Simulation summary

With PBEsol, we obtain for Al₃N₂As in P3m1 a density of states within about 0.4 eV of the Fermi level of 0.171 states/eV per atom.

With HSE06, we obtain for neutral H in an interstitial position in Sr₂Ir₃CuGa₄ in P4̄m2 (calculated in a cell of 30 atoms) a density of states within about 0.4 eV of the Fermi level of 0.362 states/eV per atom.

With LAK, we obtain for a neutral vacant Pb site in Zr₅Pb₃O in P6₃/mcm (calculated in a cell of 36 atoms) a density of states within about 0.4 eV of the Fermi level of 0.562 states/eV per atom.

Calculations on a neutral vacant Se site (next to 3 In and 1 Sn) in SnGeIn₄Se₈ in R3m (calculated in a cell of 28 atoms) with r²SCAN yield a density of states within about 0.4 eV of the Fermi level of 0.071 states/eV per atom.

With HSE06, we obtain for a Pb-on-Mg substitution in SrMg₂InGe in I4mm (1 in every 10 substituted) a density of states within about 0.4 eV of the Fermi level of 0.299 states/eV per atom.

With PBEsol, we obtain for a Sb-on-Cd substitution in SnCdSe₂ in P4/mmm (1 in every 8 substituted) a density of states within about 0.4 eV of the Fermi level of 0.205 states/eV per atom.

With PBEsol, we obtain for Cu₂NiZnTe₄ in I4̄2m a density of states within about 0.4 eV of the Fermi level of 0.678 states/eV per atom.

With r2SCAN+D3(BJ)+SOC, we obtain for a Hf-on-Ti substitution in TiTa₂Nb₃C₃ in R3 (1 in every 4 substituted) a density of states within about 0.4 eV of the Fermi level of 0.495 states/eV per atom.

Calculations on AgPd₅InSb in I4mm with r2SCAN+SOC yield a density of states within about 0.4 eV of the Fermi level of 0.407 states/eV per atom.

With SCAN, we obtain for a neutral vacant Mo site in MoCr₂ in Fd3̄m (calculated in a cell of 24 atoms) a density of states within about 0.4 eV of the Fermi level of 1.005 states/eV per atom.

Calculations on Hf5AlSn2 in C2/c with HSE12s yield a density of states within about 0.4 eV of the Fermi level of 0.654 states/eV per atom.

Calculations on a neutral vacant Mg site (8-fold site) in Mg₄Au₃Ga in P4/mmm (calculated in a cell of 32 atoms) with PBEsol (remark: doubtful) yield a density of states within about 0.4 eV of the Fermi level of 0.291 states/eV per atom.

With HSE06, we obtain for Fe substituting for Al in gamma-TiAl in P4/mmm (6.25% Fe) (remark: doubtful: the cells may be in different spin or electronic states, so their differences needn't come from the stated change) a density of states within about 0.4 eV of the Fermi level of 0.571 states/eV per atom.

With rev-vdW-DF2, we obtain for a Bi-on-Te substitution (site 2 of 2) in Pt₃SSe₃Te₂ in Cm (1 in every 12 substituted) a density of states within about 0.4 eV of the Fermi level of 0.255 states/eV per atom.

With r²SCAN, we obtain for Mo substituting for Fe in FeIr3 in Pm-3m (25% Mo) a density of states within about 0.4 eV of the Fermi level of 0.721 states/eV per atom, a spin polarisation near the Fermi level of 16.01 %, a net spin moment of the cell of 12.11 μB and a largest spin moment on one atom of 3.345 μB.

Calculations on a neutral Ag vacancy (site 1 of 2) in Ba4Ag2O in P21/m (28-atom cell) with HISS yield a density of states within about 0.4 eV of the Fermi level of 0.584 states/eV per atom.